| formula | case | theory | remark | In 1s binding energy shift in the initial-state approximation, relative to the In mean in the pristine film [eV] | change in the atom's initial-state In 1s binding energy on introducing the defect [eV] |
|---|---|---|---|---|---|
| indium zinc oxide (amorphous, 5 In per 1 Zn) | In atom (bonded to 5 O; to 6 O without the defect; 2.96 Å from the defect) at an O vacancy (charge +2; the missing O was bonded to 4 In; nearest metals In at 1.8 Å, In at 2.4 Å, In at 2.9 Å, In at 3.0 Å and Zn at 3.2 Å) | DFT (r2SCAN) | not checked against measurements; a learned potential made the glass; without the cell's charged background, about 0.2 eV higher per unit of positive charge; with the core hole its sign may differ | 0.01 | 0.16 |
| indium gallium oxide (amorphous, 2 In per 1 Ga) | In atom (bonded to 7 O; 3.94 Å from the defect) at an O vacancy holding one H (charge +1; as H on metal; the missing O was bonded to 4 In; nearest metals In at 2.0 Å, In at 2.2 Å, In at 2.3 Å, In at 2.6 Å and In at 3.6 Å) | DFT (r2SCAN) | not checked against measurements; a learned potential made the glass; without the cell's charged background, about 0.2 eV higher per unit of positive charge; with the core hole its sign may differ | -0.17 | 0.15 |
| indium gallium oxide (amorphous, 3 In per 1 Ga) | In atom (bonded to 5 O; 2.86 Å from the defect) at interstitial H (charge -1; as a hydroxyl; nearest metals Ga at 2.4 Å, In at 2.6 Å, In at 2.7 Å, In at 2.8 Å and In at 2.9 Å) | DFT (r2SCAN) | not checked against measurements; a learned potential made the glass; metals trap two of the electrons, and in HSE06 such forms are almost never as stable as charge +1; includes a lasting rearrangement of the glass; without the cell's charged background, about 0.2 eV higher per unit of positive charge; with the core hole its sign may differ | 0.19 | -0.19 |
| amorphous 10:1:1 indium-gallium-zinc oxide | In atom (bonded to 5 O; 3.54 Å from the defect) (the higher in shift of 2 such) at an O vacancy (charge 0; the missing O was bonded to 3 In and 1 Ga; nearest metals Ga at 1.7 Å, In at 1.9 Å, In at 2.4 Å, In at 2.9 Å and In at 3.5 Å) | DFT (r2SCAN) | not checked against measurements; a learned potential made the glass; with the core hole its sign may differ | 0.38 | -0.01 |
| amorphous 3:1:1 indium-gallium-zinc oxide | In atom (bonded to 6 O; 3.96 Å from the defect) at interstitial H (charge +1; as a hydroxyl; nearest metals Ga at 2.4 Å, In at 2.6 Å, Ga at 2.6 Å, In at 2.9 Å and In at 2.9 Å) | DFT (r2SCAN) | not checked against measurements; a learned potential made the glass; without the cell's charged background, about 0.2 eV higher per unit of positive charge; with the core hole its sign may differ | -0.11 | 0.12 |